Computed values

ωB97M-V/SMD//B3LYP-D4 run on wet-etch step in which HF in water breaks the Ge-Se bond of the GeSe cluster model GeH2(OH)-SeGeH3, associative attack at 1 molar etchant, with 3 more water molecules included explicitly (remark: this method missed its lab check) finished: gas-phase electronic part of the Gibbs energy barrier at 25 °C = 37.6 kJ/mol, continuum solvation part of the Gibbs energy barrier at 25 °C = -31.9 kJ/mol, zero-point part of the Gibbs energy barrier at 25 °C = 8.4 kJ/mol, thermal enthalpy part of the Gibbs energy barrier at 25 °C = -0.4 kJ/mol, entropic (-TΔS) part of the Gibbs energy barrier at 25 °C = 51.7 kJ/mol
binary-encounter-Bethe (BEB) theory on G0W0 levels//ωB97X-D3(BJ) run on gaseous PEt, name: ethylphosphorus (remark: not checked against measurements) finished: total electron-impact ionization cross section at 70 eV = 9.98 Å², total electron-impact ionization cross section at 100 eV = 9.43 Å², total electron-impact ionization cross section at 200 eV = 7.16 Å², total electron-impact ionization cross section at 500 eV = 4.05 Å², total electron-impact ionization cross section at 1000 eV = 2.42 Å²
PBE0-D3(BJ)//ωB97X-D3(BJ) run on protolytic elimination of HCl from WO2Cl2 + CH3CH2OH to form WO2(CH3CH2O)Cl in the gas phase (remark: the same calculation in ωB97M-V missed its lab check on activation energies) finished: activation enthalpy at 298 K (from separated reactants, singlet path) = 9.1 kJ/mol
r²SCAN+rVV10//rev-vdW-DF2 run on N adatom on the Ru(0001) surface with an initial CH2CHCHCH2 areal density of 2.0 nm⁻², in-plane cell area 1.02 nm² (remark: the same calculation in rev-vdW-DF2 missed its lab check on clean surfaces) finished: formation energy (against NH3(g) and H2(g)) = -0.32 eV, change in adsorption energy from the clean surface (positive if weaker) = 0.06 eV
LAK on r²SCAN geometries run on Zn2SnO4 (P4122) containing 7.7×10²⁰ cm⁻³ substitutional Si on Zn sites (3.12% site fraction), periodic supercell, dopant charge state q = 0, site next to 4 O, undoped r2SCAN cell parameters, site point group 2, SOC not included (remark: the same calculation in HSE06 missed its lab check; another form is close in energy, and other methods may prefer it) finished: rise of the absorption edge (undoped host with as many electrons in rigid bands) = 1.357 eV, optical effective mass (undoped host with as many electrons in rigid bands) = 0.466 m_e, unscreened plasma energy (undoped host with as many electrons in rigid bands) = 2.14 eV
HSE06+D3(BJ) run on near-interface V_O, amorphous Al2O3 on 1L MoS2, 2.1 Å deep in the a-Al2O3 layer measured from interface 1, bonded to 3 Al (remark: one site in one model; one charge is only metastable; a nearby site is lower; a lower state of another sort isn't counted; includes a wider rearrangement of the stack; not converged with the cell's size; an unsure charge correction; a lower structure may be missing; this method missed its lab check; includes rebonding) finished: mass-weighted displacement ΔQ between the charge states (+2/0) = 21.3 amu^½ Å
r2SCAN run on 2H-WSe2 (space group P63/mmc), Cl on Se's site next to a vacancy of Se, 2H polytype, at the measured lattice, charge +1, C3v symmetry, local vibrational mode: the only one (remark: may lie within the host's longitudinal optical band) finished: harmonic wavenumber = 323 cm-1, harmonic wavenumber (³⁷Cl in place of ³⁵Cl at the defect's Cl) = 319 cm-1
HSE06 run on N-decorated V_O near the interface between the (100) face of orthorhombic HfO2 and amorphous SiO2, located 0.7 Å inside the orthorhombic HfO2 layer from interface 1 (remark: one site in one model; not checked against measurements) finished: binding energy (positive if bound) relative to a free N atom (charge +1 before and after) = 4.03 eV, binding energy (positive if bound) relative to a free N atom (charge 0 before and after) = 6.08 eV, binding energy (positive if bound) relative to a free N atom (Fermi level at the CBM of orthorhombic HfO2) = 9.17 eV
r²SCAN ΔSCF on r²SCAN+rVV10 geometries run on β-Si3N4 (0001) with surface densities of 6.0 nm⁻² for NH2 and 6.0 nm⁻² for NH, C atom (in a molecule with no bond to the surface; bonded to 2 C and Si) of intact adsorbed SiPh(OMe)3, adsorption density 0.67 nm⁻² (remark: not checked against measurements) finished: initial-state part of the C 1s shift (relative to C bonded to 2 C and Si in gaseous SiPh(OMe)3) = 0.08 eV
rev-vdW-DF2//r²SCAN+rVV10 run on m-ZrO2(001), clean surface, etch step COF2(g) → COF (on 1 O and 1 Zr) + F (on 2 Zr), with the surface's Zr-O and Zr-O formed, and Zr-O parted (COF2 breaking its C-F bond), surface area of 1.07 nm² per cell (remark: not checked against measurements; the surface is metastable, as it has a lower form) finished: adsorption energy before reaction (negative if bound) = -0.49 eV, reaction energy (from the separated reactants to the product) = -3.28 eV
rev-vdW-DF2 on r²SCAN+rVV10 geometries run on amorphous-phase GeO2, reaction Ge-O + NH3 → Ge-NH2 + H-O of one molecule with one Ge-O bond, representative site, bond 1.76 Å, attacked Ge O-coordinated at 1.76, 1.76, 1.76 and 1.77 Å, leaving O 2×Ge at 126° to the bond (remark: not checked against measurements; a learned potential made the glass; other bonds change too; includes a lasting rearrangement of the glass) finished: energy of the molecule beside the bond before it reacts (relative to the free gas and the empty glass) = -0.98 eV
r²SCAN+rVV10//rev-vdW-DF2 run on cyclo-CCHCHCHCH adsorption structure on Ir(100) (remark: the same calculation in rev-vdW-DF2 missed its lab check) finished: formation energy (against CH4(g) and H2(g)) = 4.56 eV
optB86b-vdW run on bilayer of GaSe-type GaInSe2 (Se-In-Ga-Se from the bottom) on SnSe2 midway between AbC AbbA and AbC BccB stacking, registry given bottom first, anions in caps, strained to a shared lattice constant a (remark: not checked against measurements; sensitive to the choice of valence shells) finished: energy relative to AbC AbbA stacking = 21.77 meV per unit cell, interlayer spacing between the facing atomic planes = 3.166 Å
r²SCAN + SOC + Boltzmann transport run on LiIr3 (space group Imm2, no. 44) (remark: the same calculation in r2SCAN missed its lab check) finished: electron mean free path at 295 K, as ρλ over the phonon-limited resistivity (along a) = 5.40 nm, electron mean free path at 295 K, as ρλ over the phonon-limited resistivity (along b) = 4.20 nm, electron mean free path at 295 K, as ρλ over the phonon-limited resistivity (along c) = 4.47 nm, current-weighted electron mean free path at 295 K (along a) = 6.13 nm, current-weighted electron mean free path at 295 K (along b) = 4.90 nm, current-weighted electron mean free path at 295 K (along c) = 4.92 nm
r²SCAN+rVV10 run on wurtzite AlN with Mg on 16.7% of the cation sites and Si on 16.7% of the cation sites, (0001) film at +2% biaxial strain, one quasi-random Al32Mg8Si8N48 cell, lowest unconstrained path found for polarization reversal in 48 formula units (remark: not checked against measurements) finished: switching barrier = 79.6 meV per formula unit
rev-vdW-DF2 run on one Hf atom on a free-standing 1H-TaS2 sheet with an O impurity on one S site of the upper surface, adsorption from the upper side, 48 sheet atoms per supercell finished: work function (on the atom's side) = 5.19 eV
r²SCAN-D4//ωB97X-D3(BJ) run on gas-phase dissociative ionization e⁻ + Ni(OH)(hfac) → Ni(hfac)⁺ + OH + 2 e⁻, hfac: hexafluoroacetylacetonato (remark: not checked against measurements) finished: thermochemical threshold energy at 0 K = 11.75 eV
harmonic transition-state theory on RPBE//rev-vdW-DF2 run on reaction Rh(C2H4)2(acac)* → Rh(C2H4)(acac)* + C2H4* on Rh(100), acac: acetylacetonate (remark: DFT didn't follow the whole path) finished: log10 of the forward rate constant in s⁻¹ (200 °C) = 11.7, log10 of the forward rate constant in s⁻¹ (300 °C) = 11.9, log10 of the forward rate constant in s⁻¹ (400 °C) = 12.1, log10 of the backward rate constant in s⁻¹ (300 °C, per site at unit coverages) = 1.0, log10 of the reaction probability per collision from the gas (300 °C) = -7.0
r2SCAN run on ScAl (space group Pm-3m, no. 221), vacancy-mediated migration of Li, substituting for Sc, as a complex with a vacant Sc site (remark: not checked against measurements) finished: solute-vacancy binding energy (positive if they attract) = 0.03 eV
r2SCAN run on Si-substituted diamond (Fd-3m, Si/(Si+C) = 3.12%, Si content 5.5×10²¹ cm⁻³), without spin-orbit coupling, periodic arrangement of neutral dopant atoms, undoped bulk r2SCAN cell dimensions (remark: not checked against measurements) finished: dopant scattering potential for electrons (rms matrix element times cell volume, between states 1.25 Å⁻¹ apart and 0.34 eV from the band edge) = 20 eV Å³
r²SCAN+rVV10//rev-vdW-DF2 run on the reaction MoCl5* → MoCl4* + Cl* on Si-terminated tetragonal MoSi2(112) precovered with 4.8 Cl per nm², 1.24 nm² cell (remark: the same calculation in rev-vdW-DF2 missed its lab check on clean surfaces' barriers; the surface itself rearranges; the layer rearranges into a higher form than its reference, and a lower one may exist; it may split as it lands) finished: activation barrier from the adsorbed reactant = 0.58 eV
optB88-vdW//rev-vdW-DF2 run on MoO2(acac)2 on Zn-precovered Mo(110) (14.3 Zn per nm²), 1.75 nm² cell, acac: acetylacetonate (remark: the same calculation in rev-vdW-DF2 missed its lab check on clean surfaces) finished: adsorption energy (negative if bound) = -1.95 eV
RPBE + harmonic transition-state theory on rescaled r²SCAN geometries and vibrations run on HfB2 (space group P6/mmm, no. 191), migration of the F interstitial, direction of maximum diffusivity, which lies in the (001) plane (remark: not checked against measurements; most of the impurity would be trapped at vacancies, so a measured diffusivity would be lower) finished: log10 of the diffusivity in m²/s (100 °C) = -23.4, log10 of the diffusivity in m²/s (400 °C) = -15.6, log10 of the diffusivity in m²/s (800 °C) = -12.0, activation energy of diffusion (Arrhenius slope at 400 °C) = 1.30 eV, log10 of the diffusion prefactor D0 in m²/s (400 °C) = -5.9
r2SCAN run on zircon (ZrSiO4), complex of P on the Si site and N on the O site, lowest-energy configuration for each charge state (remark: the supercell may bias an open shell's anisotropy; not checked against measurements) finished: slope of the formation energy with tensile biaxial strain in the (001) plane (charge +1, Fermi level at the valence band top) = -41 meV/%, slope of the formation energy with tensile strain under uniaxial stress along [100] (charge +1, Fermi level at the valence band top, minimum over orientations) = -33 meV/%, slope of the formation energy with tensile strain under uniaxial stress along [100] (charge +1, Fermi level at the valence band top, maximum over orientations) = -7 meV/%